Simulation summary

Formula  Symmetry  Functional  R(450 nm) [%]  R(550 nm) [%]  R(633 nm) [%]  R(650 nm) [%]
tetragonal yttrium platinum aluminum silicide Y₂Pt₄Al₃Si  P4̄m2, tetragonal  DFT (r2SCAN)  46  51  61  63
monoclinic magnesium palladium silicide Mg₂Pd₂Si  C2/c, monoclinic  DFT (r2SCAN)  54  60  61  61
Sr2Ag3AlGe4  P-4m2  DFT (r2SCAN)  49  42  46  47
rhombohedral Au-Zn-In compound Au₄Zn₂In  R3̄m, rhombohedral  DFT (r2SCAN)  77  81  85  85